{"compound": "ScIr2Al(110) surface", "space_group": "No. 225", "method": "DFT (PBEsol)", "γ_surf [J/m^2]": 2.26}